Q: What does HISS give for As_2O≡Ga• near Al<sub>2</sub>O<sub>3</sub> on cation-terminated In<sub>0.5</sub>Ga<sub>0.5</sub>As(001) (0.5 Å into the In0.5Ga0.5As from interface 2, the lower cation-terminated (001) face of In0.5Ga0.5As against Al2O3, total charge 0, reaction: Ga-H + NH3 → Ga-NH2 + H2) (remark: one path at one site in one model; not checked against measurements)?
A: The ΔE<sub>IS</sub> relative to a lone neutral passivated DB and NH<sub>3</sub> gas is -0.14 eV, the energy of the transition state with respect to a lone neutral passivated site and a free NH<sub>3</sub> molecule is 1.51 eV and the relative energy of the final state (zero = neutral passivated site alone + NH<sub>3</sub> gas) is 0.21 eV.

Task: estimate the r2SCAN+rVV10 result for a Si dangling bond back-bonded to three O atoms near the interface of SiO<sub>2</sub> on Si<sub>0.5</sub>Ge<sub>0.5</sub>(001) strained to Si (3.6 Å into the amorphous SiO2 from interface 2, total charge 0, reaction: Si-H + NH3 → Si-NH2 + H2) (remark: one path at one site in one model; the reactants have a lower arrangement; not checked against measurements).
Answer: ΔE<sub>IS</sub> relative to a lone neutral passivated DB and NH<sub>3</sub> gas -0.23 eV